Calculations on the cubic PbTiO3(110)/cubic Gd2O3(110) interface with r²SCAN+rVV10 yield a work of separation (WoS) of 1.91 J m⁻², a shortest nearest-neighbour distance across the interface of 2.22 Å and a potential step due to the interface dipole of 1.25 eV. Calculations on the cubic K2PdCl6(111)/orthorhombic InS(101) heterojunction with r²SCAN+rVV10 with HSE06 band edges yield a barrier height for holes going from K2PdCl6 to InS of -1.66 eV and a barrier height for electrons going from InS to K2PdCl6 of -1.41 eV.